DFT results

ωB97M-V/SMD//B3LYP-D4 gives the second transition state in the aqueous cleavage of the Hf-O bond of Hf(OH)3-OHf(OH)3 (a cluster model of HfO2) by NH2OH (by its O) (3 further explicit waters, etchant at 1 mol/L, a path on which the metal first binds the new group; at this point: Hf-O breaks) a Wiberg bond index of the Hf–O bond to the leaving group of 0.05, a central Hf atomic charge (IAO) of 1.77 e and a q_IAO(leaving O) of -0.86 e.
ωB97M-V/SMD//B3LYP-D4 predicts that the third transition state in the aqueous cleavage of the Hf-O bond of HfF3-OSi(OH)3 (a cluster model of a silicate of Hf) by HF (3 further explicit waters, etchant at 1 mol/L, a path on which the metal first binds the new group; at this point: Hf-O breaks) has a Wiberg bond index of the Hf–O bond to the leaving group of 0.13, a central Hf atomic charge (IAO) of 1.90 e and a q_IAO(leaving O) of -0.90 e.
ωB97M-V/SMD//B3LYP-D4 gives the first transition state in the aqueous cleavage of the Hf-O bond of Hf(OH)3-OTi(OH)3 (a cluster model of doped or mixed HfO2) by H2O2 (keeping its O-O bond) (3 further explicit waters, etchant at 1 mol/L, a path on which the metal first binds the new group; at this point: Hf-O forms) a Wiberg bond index of the Hf–O bond to the leaving group of 0.69, a central Hf atomic charge (IAO) of 1.79 e, a q_IAO(leaving O) of -0.78 e and a Wiberg index for the partially formed Hf-O bond of 0.06.
ωB97M-V/SMD//B3LYP-D4 predicts that the first-order saddle point in the aqueous H3O⁺ acid hydrolysis of the Hf-O bond of the Hf(OH)3-OHf(OH)3 cluster modelling HfO2 (2 further explicit waters, etchant at 1 mol/L, hydrolysis; at this point: Hf-O breaks) has a Wiberg bond index of the Hf–O bond to the leaving group of 0.07, a central Hf atomic charge (IAO) of 1.90 e and a q_IAO(leaving O) of -0.80 e.